Computed values

With HSE06 hybrid DFT, we obtain for the neutral La vacancy in rhombohedral La$_2$Rh$_3$Ge (space group R-3m, #166) (24 atoms per supercell, pure elements as reference) (remark: doubtful: it includes the strain energy of another functional's geometry) an energy of formation of 1.46 eV.
With DFT (PBEsol), we obtain for the neutral Al vacancy in tetragonal CaCu$_2$AlS$_4$ (space group I-42m, #121) (32 atoms per supercell, pure elements as reference) an energy of formation of 4.69 eV.
Calculations on a neutral P-on-As antisite (next to 2 Al and 2 Ga) in Ga2Al2P3As (space group P1) (32-atom cell, from the pure elements) with DFT (PBEsol) yield an energy of formation of -0.27 eV.
With r2SCAN meta-GGA, we obtain for neutral interstitial F in orthorhombic LaSc$_2$BiO$_6$ (space group Pmm2, #25) (30 atoms per supercell, pure elements as reference) an energy of formation of -1.65 eV.
With DFT (PBEsol), we obtain for neutral interstitial H in monoclinic ordered Sn$_{0.4}$Si$_{0.6}$ (space group Cm, #8) (Si-rich environment, 30 atoms per supercell) an energy of formation of 0.86 eV.
With DFT (PBEsol), we obtain for the neutral Rh vacancy (5-fold site) in hexagonal MgRh$_6$Si$_4$ (space group P-6m2, #187) (33 atoms per supercell, pure elements as reference) an energy of formation of 2.34 eV.
Calculations on the neutral Sn vacancy in trigonal La$_3$Rh$_2$PtSn$_3$ (space group P31m, #157) (27 atoms per supercell, pure elements as reference) with WC (remark: doubtful: it includes the strain energy of another functional's geometry) yield an energy of formation of 2.64 eV.
With r2SCAN meta-GGA, we obtain for neutral interstitial Li in monoclinic Ba$_2$SiS$_4$ (space group P2$_1$/m, #11) (28 atoms per supercell, pure elements as reference) an energy of formation of 0.85 eV.
Calculations on the neutral N vacancy (site 5 of 5) in triclinic Nb$_6$WC$_2$N$_5$ (space group P1, #1) (28 atoms per supercell, pure elements as reference) with DFT (PBEsol) yield an energy of formation of 4.31 eV.
Calculations on the neutral Sc vacancy in tetragonal Sc$_2$Pd$_2$Ag (space group P4/mbm, #127) (30 atoms per supercell, pure elements as reference) with r2SCAN+SOC (remark: doubtful: it includes the strain energy of another functional's geometry) yield an energy of formation of 2.47 eV.
Calculations on the neutral Cd vacancy (site 5 of 5) in trigonal MgCd$_5$Se$_2$Te$_4$ (space group P3m1, #156) (36 atoms per supercell, pure elements as reference) with r2SCAN meta-GGA yield an energy of formation of 3.66 eV.
With PET-MAD-S 1.6 (machine-learned potential), we obtain for a neutral Pt antisite on the Mg site (site 2 of 3) in orthorhombic Mg$_5$Pt$_6$Al (space group Immm, #71) (24 atoms per supercell, pure elements as reference) an energy of formation of 1.54 eV.
Calculations on a neutral Ga antisite on the Sc site (next to 2 Au and 5 Ga) in orthorhombic Sc$_4$AuGa$_3$ (space group Pmm2, #25) (32 atoms per supercell, pure elements as reference) with r2SCAN meta-GGA yield an energy of formation of 1.58 eV.
Calculations on the neutral Ni vacancy (4-fold site) in tetragonal Ca$_2$PdNi$_3$As$_4$ (space group P-4m2, #115) (30 atoms per supercell, pure elements as reference) with r2SCAN meta-GGA yield an energy of formation of 0.39 eV.
Calculations on a neutral Ni vacancy in SrNiSi (space group P4/nmm) (24-atom cell, from the pure elements) with DFT (PBEsol) yield an energy of formation of 1.18 eV.
With AM05, we obtain for the neutral Ti vacancy (site 1 of 2) in tetragonal Ti$_3$NbPt$_{12}$ (space group P4/mmm, #123) (32 atoms per supercell, pure elements as reference) (remark: doubtful: it includes the strain energy of another functional's geometry) an energy of formation of 3.49 eV.